Crystal & Symmetry & Case & Method & Remark & Result \\
\hline
orthorhombic YPd$_2$Ga & Pnma & DFT structure at the r2SCAN level, a axis longest and c shortest & HSE06 + Boltzmann transport with a constant mean free path & not checked against measurements & transverse orbital magnetoresistance Δρ/ρ (averaged over three axes, with field times mean free path at 100 T nm) 2.6 %; transverse orbital magnetoresistance Δρ/ρ (averaged over three axes, with field times mean free path at 1000 T nm) 60 %; longitudinal orbital magnetoresistance Δρ/ρ (averaged over three axes, with field times mean free path at 100 T nm) 1.3 %; longitudinal orbital magnetoresistance Δρ/ρ (averaged over three axes, with field times mean free path at 1000 T nm) 25 % \\
α-cristobalite SiO$_2$(101) surface with a single-silanol density of 4.9 nm⁻² & - & reaction O-SiH2(NEt2)* + O → O-SiH(NEt2)* + OH (hydrogen abstraction by a radical; following O-H* + SiH2(NEt2)2 → O-SiH2(NEt2)* + HNEt2; the grafted Si is bonded to one O of the surface), surface supercell of 1.63 nm² & rev-vdW-DF2//r²SCAN+rVV10 & not checked against measurements; a lower path may exist; a spin crossing wasn't calculated; the path was followed in a higher electronic state; the saddle may be that of another motion & activation barrier (from the adsorbed state) 0.00 eV; transition-state energy (relative to the separated reactants) -0.19 eV; reverse barrier (from the adsorbed products) 6.45 eV; overall barrier (largest rise from any state to a later one, desorption included) 6.01 eV \\
oxygen vacancy, low-density amorphous InGaZnO$_4$, 5.53 g/cc & - & 168-atom supercell, sample 6, E$_F$ at the CBM, referenced to ½O$_2$ & DD-PBE0 & a learned potential made the glass; not checked against measurements & formation energy at the most stable site (charge 0) 2.27 eV \\
clean W(110) & - & HfCl4 adsorbed on a full inhibitor layer of p-toluidine (bound by toluidine → C7H8N* + ½ H2; 2.0 per nm²), lateral cell area 1.48 nm², under 10 Pa of gas & transition-state theory on optB88-vdW//r²SCAN+rVV10 & not checked against measurements; with estimated vibrations & log10 of the equilibrium fractional coverage by the intact molecule, ignoring reactions (250 °C) -2.1 \\